DFT (r2SCAN) run on Ag2ZrTe3 [C2/m] finished: ΔHf = -0.58 eV per atom
DFT (r2SCAN) run on cubic titanium zinc oxide Ti₃Zn₂O [No. 213] finished: ΔHf = -1.16 eV per atom
DFT (r2SCAN) run on monoclinic C₂Hf₄N [No. 12] finished: ΔHf = -1.16 eV per atom
r2SCAN+rVV10 run on hexagonal Nb₃SbTe₃ [No. 176] finished: ΔHf = -0.50 eV per atom